Computed values

Crystal	Space group	System	Functional	Remark	Result
NH2NH* on Mo(110) at an acac precoverage of 2.3 nm⁻²	-	1.75 nm² cell, acac: acetylacetonate	r2SCAN+rVV10//rev-vdW-DF2	the same calculation in rev-vdW-DF2 missed its lab check on clean surfaces; the layer has a lower arrangement that the search missed; the clean surface's cell may differ in width	change in adsorption energy from the clean surface (positive if weaker) 0.38 eV
lattice diffusion of Bi in Cu	-	-	GGA-PBEsol	the same calculation in r2SCAN missed its lab check	energy of the substitutional Bi above the most stable state of Bi there 0.00 eV; energy of the pair of substitutional Bi and a vacancy on Cu sites above the most stable state of Bi there 0.65 eV
monoclinic (P21/c) Hf0.5Zr0.5O2 with Ho on 6.25% of the cation sites and compensating vacancies on 1.56% of the O sites	-	stress-free, one quasi-random Hf15Zr15Ho2O63 cell	HSE06 on r2SCAN+rVV10 geometries	not checked against measurements; 4f levels left out	computed band gap (counting any defect levels) 5.2 eV
aluminum nitride	-	Al-site Ti (Ti(Al)), -1 charge state, spin-1, near-C_3v symmetry	r2SCAN on HSE06 geometries	-	net spin on all the Al atoms 0.19 electrons; net spin on all the N atoms 0.26 electrons; net spin on all the Ti atoms 1.55 electrons
reconstructed clean β-Si3N4(0001) surface after adsorption of 5.3 Cl/nm²	-	reaction 1/2 Cl2(g) → Cl(surface), 1.50 nm² slab cell	HSE06//r2SCAN+rVV10	not checked against measurements; a rebuilt layer, which a real surface needn't reach; its edge-sharing tetrahedra may be unusually reactive	mean reaction energy (from zero up to this coverage) -2.14 eV; mean reaction energy (from 4.0 per nm² up to this coverage) -1.82 eV
the gas-phase protolysis RhCl(CO)2 + CH3C(O)OH → Rh(CH3C(O)O)(CO)2 + HCl	-	-	ωB97X-D3(BJ)	-	activation entropy at 298 K and 1 bar (from separated reactants, singlet path) -179.0 J/(mol K); zero-point contribution to the activation enthalpy (from separated reactants, singlet path) -7.4 kJ/mol
scission of the In-O linkage in In(OH)2(H2O)-OZn(OH)(H2O)2, a cluster model for an oxide containing In, Ga, Zn or Sn such as IGZO or ITO, by the HF2⁻ anion in water	-	3 additional explicit H₂O, etchant at 1 mol L⁻¹, path starting with binding of the new group at the metal center	LC-ωPBE-D3(BJ)/SMD//B3LYP-D4	this method missed its lab check; includes the metal's uptake of water; the metal may hold too few waters; forms with a further bridge, which can be much lower, were left out	Gibbs energy of the product complex relative to the separated reactants (25 °C) -23.3 kJ/mol
hydroxylated (101) face of α-cristobalite SiO2 with 4.9 OH nm⁻² present as single silanols	-	band of the skeletal bend at C bonded to three C and Ru (2 modes per cell) at the reacting site before the step O-Ru(EtCp)* + N2H4 → O-Ru(NHNH2)* + EtCpH (earlier: Ru(EtCp)(dmpd) binds at O-H and loses dmpd as Hdmpd; dmpd = 2,4-dimethylpentadienyl), 1.6 nm² per periodic cell	GGA-PBEsol	not checked against measurements; another conformer than in r2SCAN+rVV10	infrared intensity (per cell, field normal to the surface) 0.7 km/mol
alpha-TeO2	P41212	Rh on Te's site	G₀W₀@r2SCAN + r2SCAN relaxation energies	less sure for a partly filled d or f shell; the host's gap may be too narrow; not converged with the cell's size; not checked against measurements	transition level above valence band (0/-1) 1.48 eV; transition level above valence band (-1/-2) 2.75 eV; transition level above valence band (-2/-3) 3.16 eV
Ga_Si near the SiO2/GaN polar-face interfaces	-	2.5 Å into the amorphous SiO2 from interface 1, the Ga face, (0001), of GaN against SiO2, at a site bonded to 4 O, Fermi level at the VBM of GaN, against α-Ga and Si	HSE06	one site in one model; a hybrid's energy for a metal is a doubtful reference; not checked against measurements	formation energy (charge -1) 6.52 eV
bare (101) surface of anatase TiO2	-	C atom (bonded to H and 2 C) of intact adsorbed hexafluoroacetylacetone (enol), coverage 0.86 × 10¹⁴ cm⁻²	r2SCAN ΔSCF on r2SCAN+rVV10 geometries	not checked against measurements; at best metastable, as a reacted form is lower	core-level C 1s binding-energy shift (relative to C bonded to H and 2 C in gaseous Hhfac) -2.02 eV; initial-state part of the C 1s shift (relative to C bonded to H and 2 C in gaseous Hhfac) -0.38 eV; final-state (screening) part of the C 1s shift (relative to C bonded to H and 2 C in gaseous Hhfac) -1.64 eV
wurtzite AlN with Mg on 8.33% of the cation sites and Hf on 8.33% of the cation sites	-	(0001) film at 0% biaxial strain, one quasi-random Al40Mg4Hf4N48 cell, uniform polarization reversal through the layered hexagonal structure	HSE06 on r2SCAN+rVV10 geometries	not checked against measurements	switching barrier 322.4 meV per formula unit